According to RPBE, the (0 1 0) surface of NaNi17CuIn36Sn5 (P1, No. 1) has an adsorption energy of CO by RPBE of -1.32 eV and an adsorption energy of O less that of CO by RPBE of 1.66 eV.